| crystal | symmetry | system | method | remark | result | experiment |
|---|---|---|---|---|---|---|
| PtCuAl4 | Cmme | (110) surface, 8.9 Å film | DFT-PBEsol | - | surface energy σ 1.3 J/m2 | - |
| Ba4BiSb | I4mm | (100) surface, 5.3 Å film | DFT-PBE | doubtful | N(E) within ~0.2 eV of E_F 1.128 states/eV per atom | - |
| bcc Fe | Im-3m, #229 | (111) facet, 4.0 Å film | WC | - | net spin moment 2.5 Bohr magnetons per atom | - |
| Pb2SSe | C2/m | - | PET-OMAD-S (machine-learned potential) | - | Hill shear modulus 23.60 GPa; modulus of elasticity (Hill average) 61.20 GPa; Poisson's ratio (Hill) 0.296; polycrystalline longitudinal sound velocity 3.180 km/s; transverse sound velocity v_t of the polycrystalline aggregate 1.711 km/s; Debye characteristic temperature from elastic data 189.4 K | - |
| tetragonal InMgRuZr | P4mm, #99 | (110) facet, 11.6 Å film | MS2 | - | calculated VBM–CBM gap 0.0 eV | - |
| trigonal As2Cu2Sr | P-3m1, #164 | sulfur incorporated on the arsenic sublattice, 25% S | SCAN | - | N(E) within ~0.4 eV of E_F 0.502 states/eV per atom | - |
| wurtzite AlAs | - | (11-20) facet, 12.0 Å film | DFT-PBEsol | - | calculated VBM–CBM gap 1.5 eV | bulk AlAs (phase not stated): band gap 2.24 eV (4.2 K, indirect) |
| tetragonal AsIn4PSb2 | P-42m, #111 | - | DFT (LDA) | doubtful: it includes the strain energy of another functional's geometry | ΔE_mix vs. P-43m In4Sb3As and P-43m In4AsP3 24.22 meV atom⁻¹ | - |
| cubic Ag | Fm-3m, #225 | substitutional gold, 1 in 27 | DFT-PBEsol | - | energy of substitution -0.2 eV | - |
| monoclinic CdMg5 | C2/m, #12 | (010) facet, 14.3 Å film | DFT-PBE | - | average nearest-neighbour interatomic distance 3.092 Å; z_max − z_min of the slab's atomic positions 12.62 Å; minimum interatomic distance 3.070 Å | - |
| triclinic Ge6PbSi4Sn | P1, #1 | - | PET-OMat-S (machine-learned potential) | - | Hill shear modulus 36.99 GPa; modulus of elasticity (Hill average) 91.26 GPa; maximum phonon frequency at Γ (simulation cell) 439.3 1/cm; ΔE_mix vs. Cm SnSi2Ge3 and Cm PbSi2Ge3 1.348 meV atom⁻¹ | - |
| monoclinic TaW6 | C2/m, #12 | (001) facet, 21.0 Å film | DFT-PBEsol | - | surface energy σ 4.1 J/m2 | - |